First-principles data

1. Al(CH3CH(CH2)CH3)2(CH3CH(CH3)O) adsorbed on Al-terminated Al3Ti(110): rev-vdW-DF2 (remark: some starts fell apart, so it may be short-lived) intra-adsorbate C–O bond length 1.46 Å
2. CH3CHO adsorbed on the Al/Co-terminated CoAl(110) surface: rev-vdW-DF2 intra-adsorbate C–O bond length 1.38 Å